DFT results

r2SCAN+rVV10 gives C11H9ClO4 (P21) a mh* (∥ a) of 2.5 m_0 and a b-axis hole mass mh,b of 31 m_0.
DFT (r2SCAN) predicts that KTlBaF6 (P-31c) has a basal-plane hole effective mass of 5.8 m_0 and a mh* (∥ c) of 3.5 m_0.
r2SCAN+rVV10 predicts that Cu2Ga2Se7Cl8 (C2/c) has a hole effective mass at 16° from the a axis of 2.6 m_0, a b-axis hole mass mh,b of 7.7 m_0 and a m* of holes at 16° from the normal to (001) of 9.8 m_0.
r2SCAN+U predicts that SrCrF6 (R-3) has a basal-plane hole effective mass of 10 m_0 and a mh* (∥ c) of 16 m_0.
DFT (r2SCAN) gives Zn3P2S8 (P-3m1) a basal-plane hole effective mass of 1.1 m_0 and a mh* (∥ c) of 1.0 m_0.
DFT (r2SCAN) gives PbLu2S4 (Pnma) a mh* (∥ c) of 0.81 m_0, a b-axis hole mass mh,b of 1.2 m_0 and a mh* (∥ a) of 2.4 m_0.
DFT (r2SCAN) predicts that CuMg(SeO3)2 (C2/m) has a m* of holes at 3° from the normal to (001) of 14 m_0, a b-axis hole mass mh,b of 16 m_0 and a hole effective mass at 3° from the a axis of 46 m_0.
r2SCAN+rVV10 predicts that Rb2NaLaBr6 (P21/c) has a m*h (4° off [10−1]) of 14 m_0, an effective hole mass along a direction tilted 24° from the normal to the b–c plane of 17 m_0 and a b-axis hole mass mh,b of 18 m_0.
DFT (r2SCAN) gives KUO3Br (Cmcm) a mh* (∥ a) of 2.1 m_0 and a mh* (∥ c) of 2.2 m_0.
r2SCAN+rVV10 predicts that RbTl2TaCl8 (P2/m) has a m*h (5° off [101]) of 0.99 m_0, a b-axis hole mass mh,b of 1.2 m_0 and a m*h (18° off [10−1]) of 11 m_0.
r2SCAN+rVV10 predicts that Cs2MgBe2Se4 (C2/m) has a b-axis hole mass mh,b of 0.33 m_0, a mh at 8° to [001] of 6.0 m_0 and an effective hole mass along a direction tilted 8° from the normal to the b–c plane of 23 m_0.
r2SCAN+rVV10 gives Cs2EuCl4 (I4/mmm) a basal-plane hole effective mass of 14 m_0.
DFT (r2SCAN) predicts that TlBi3O4I2 (Amm2) has a mh* (∥ a) of 0.75 m_0, a b-axis hole mass mh,b of 11 m_0 and a mh* (∥ c) of 43 m_0.
r2SCAN+rVV10 gives InAsSe3 (C2/m) a b-axis hole mass mh,b of 0.23 m_0 and a hole effective mass at 11° from the a axis of 45 m_0.
r2SCAN+rVV10 gives CdBeTe2 (P-4m2) a basal-plane hole effective mass of 0.40 m_0 and a mh* (∥ c) of 0.54 m_0.
r2SCAN+rVV10 predicts that Na(H3PO4)(HSO4) (P21) has a mh* (∥ a) of 8.2 m_0 and a b-axis hole mass mh,b of 30 m_0.
DFT (r2SCAN) predicts that BaCaSiO4 (P21/m) has a b-axis hole mass mh,b of 2.5 m_0, a mh* along [101] of 4.2 m_0 and a m*h (15° off [10−1]) of 29 m_0.
r2SCAN+rVV10 predicts that KSbBr6 (P42/m) has a basal-plane hole effective mass of 6.3 m_0 and a mh* (∥ c) of 1.9 m_0.
r2SCAN+U gives AlW3O8 (P-1) a m*h (14° off [011]) of 4.6 m_0, a m*h (25° off [1−10]) of 8.5 m_0 and a m*h (14° off [110]) of 13 m_0.
DFT (r2SCAN) gives Li4CuNBr2 (Immm) a mh* (∥ a) of 0.41 m_0 and a b-axis hole mass mh,b of 25 m_0.
r2SCAN+rVV10 predicts that Rb3Bi2Cl6F3 (P-3m1) has a basal-plane hole effective mass of 2.7 m_0 and a mh* (∥ c) of 0.70 m_0.
r2SCAN+rVV10 predicts that RbPt2Te3 (R-3m) has a basal-plane hole effective mass of 0.63 m_0 and a mh* (∥ c) of 0.70 m_0.
r2SCAN+U gives PbAc2CoO6 (P21/c) an effective mass of holes along c* of 0.78 m_0, a b-axis hole mass mh,b of 1.4 m_0 and a mh* (∥ a) of 1.5 m_0.
DFT (r2SCAN) gives Tl2RuBr2F4 (P-1) a m*h (28° off [110]) of 4.3 m_0, a mh at 13° to [001] of 11 m_0 and a m*h (9° off [1−11]) of 46 m_0.
DFT (r2SCAN) predicts that TlBa2(OH)7 (C2/c) has a m*h (9° off [101]) of 3.3 m_0, a b-axis hole mass mh,b of 8.6 m_0 and a m*h (3° off [10−1]) of 21 m_0.
r2SCAN+rVV10 predicts that GeBi2Po4 (R-3m) has a basal-plane hole effective mass of 0.096 m_0 and a mh* (∥ c) of 0.18 m_0.
DFT (r2SCAN) gives PbZn(SeO4)2 (R-3) a basal-plane hole effective mass of 5.7 m_0 and a mh* (∥ c) of 4.0 m_0.
r2SCAN+rVV10 predicts that La2YScSe6 (P21/c) has a m* of holes at 7° from the normal to (001) of 0.24 m_0, a hole effective mass at 7° from the a axis of 1.1 m_0 and a b-axis hole mass mh,b of 1.1 m_0.
r2SCAN+U+rVV10 gives TlMnCl3 (Pnma) a b-axis hole mass mh,b of 2.2 m_0, a mh* (∥ a) of 15 m_0 and a mh* (∥ c) of 16 m_0.
r2SCAN+U predicts that Na2InMoF8 (Cmmm) has a mh* (∥ a) of 8.5 m_0 and a b-axis hole mass mh,b of 17 m_0.
r2SCAN+U predicts that Gd3U2O10 (Cm) has a b-axis hole mass mh,b of 7.6 m_0.
DFT (r2SCAN) predicts that CaTeO3 (Pnma) has a mh* (∥ a) of 0.95 m_0, a mh* (∥ c) of 1.2 m_0 and a b-axis hole mass mh,b of 9.6 m_0.